[hybrid DFT (HSE06)] baddeleyite-type hafnium oxide, titanium–oxygen defect pair (Ti_Hf–O_i), charge -1, spin 1/2, about C1 symmetry, nucleus: Hf with 7 O at 2.05 to 2.25 Å, 3.16 Å from the atom with the most spin (remark: this charge is never the stable one): site spin magnetisation (Voronoi-cell integration) = -0.006 electrons, N_d↑ − N_d↓ in the atom's PAW sphere = -0.006 electrons